DFT results

We ran SCAN on In₆TeO₁₂ (R-3, rhombohedral) and found that its formation energy per atom is -1.75 eV per atom.